Simulation summary

formula & space group & system & functional & bulk modulus B [GPa] \\
\hline
Fr$_{3}$RbCu$_{4}$ & Pmmm, #47 & - & PBEsol & 11 \\
Hg2Zn3Se2STe2 & P1 & P1 order with 59% unlike pairs & SevenNet-l3i5 (machine-learned potential) & 46 \\
In2BiSe & R-3m & - & PBEsol & 53 \\
BaSrPb & P4/nmm, #129 & - & N12 & 19 \\
Ba2Ca2Hg4BiSb3 & Cm & - & PET-MAD-S 1.6 (machine-learned potential) & 33 \\
VMnGa & I4mm & - & PBEsol & 200 \\
Ni$_{5}$PdIn$_{2}$ & I4/mmm, #139 & - & SevenNet-l3i5 (machine-learned potential) & 139 \\
SnGe6Si & Amm2 & - & PBEsol & 65 \\
Cs$_{2}$SnCl$_{5}$Br & I4mm, #107 & - & PBEsol & 11 \\
YScSe & P4/nmm & on the lattice of YScTe & SG4 & 39 \\
Pd$_{3}$Au$_{2}$Al & Cmmm, #65 & - & PET-OMat-S (machine-learned potential) & 146 \\
NbVZr$_{2}$Ti$_{4}$As$_{4}$ & Amm2, #38 & - & MACE-MPA-0 (machine-learned potential) & 147 \\
Ni$_{5}$PbAs & P4/mmm, #123 & - & PBEsol & 173 \\
CaSiOSe$_{2}$ & P2$_{1}$2$_{1}$2$_{1}$, #19 & - & SevenNet-0 (machine-learned potential) & 28 \\
NbCo2Cu3Al2 & P3m1 & - & SevenNet-0 (machine-learned potential) & 160 \\
TiNi$_{3}$ & R$\bar{3}$m, #166 & - & MEAM (force field) & 154 \\
SrPtPb & P2$_{1}$3, #198 & - & PET-OMat-S (machine-learned potential) & 42 \\
WFeIr6 & P4/mmm & - & PBEsol & 350 \\
TlNa2AgO2 & I4/mmm & - & LDA & 58 \\
TiCo$_{3}$CuAl & Amm2, #38 & - & MACE-MPA-0 (machine-learned potential) & 164 \\
A15 Ta$_{3}$Au & Pm$\bar{3}$n, #223 & - & PET-MAD-S 1.6 (machine-learned potential) & 171 \\
Ni2Pt & P-3m1 & on the lattice of Ir2Pt & PBEsol & 95 \\
MgLuCu$_{2}$ & Fm$\bar{3}$m, #225 & - & PET-OMat-S (machine-learned potential) & 70 \\
Ir3Ni4 & Imm2 & - & SevenNet-0 (machine-learned potential) & 264 \\